At the HSE06 hybrid DFT level, a (110)-oriented surface of Au5Ta [C2/m] (11.1 Å film) (remark: doubtful: it includes the strain energy of another functional's geometry) shows a surface energy γ of 1.29 J m⁻².